Simulation summary

compound & symmetry & theory & mean electron mass [m_e] \\
\hline
HfTiO4 & P21/m & PBE & 1.47 \\